First-principles data

When SrHCl3 in P21/c, #14 is calculated with r2SCAN meta-GGA, the average Sr Bader charge is 1.65 e, the average H Bader charge is 0.41 e and the average Cl Bader charge is -0.69 e.